Calculated properties

Formula  Symmetry  Method  Formation energy [eV/atom]
GdAg4Cu4In3Ga4Se16  P-4  HSEsol  -0.65